We ran r²SCAN on HSE06 geometries on B on Al's site next to Mg on Al's site in wurtzite AlN (P63mc) (charge 0, spin 1/2, about Cs symmetry, nucleus: N with 3 Al at 1.89 to 1.90 Å, with the most spin) and found that its ¹⁴N NQCC is 5.61 MHz and its ∫(ρ↑ − ρ↓) dV over the atom's Voronoi cell is 0.796 electrons.
We ran r²SCAN on HSE06 geometries on Au on Ga's site in wurtzite GaN (P63mc) (charge +1, spin 3/2, about C3v symmetry, nucleus: N with 4 Ga at 1.93 to 1.96 Å, 4.93 Å from the atom with the most spin, mean of 6 alike) and found that its ¹⁴N NQCC is 0.15 MHz and its ∫(ρ↑ − ρ↓) dV over the atom's Voronoi cell is 0.032 electrons.